DFT results

vanadium(IV) sulfide (VS2) in R-3m
functional: r2SCAN+rVV10
volume per atom: 18 A^3/atom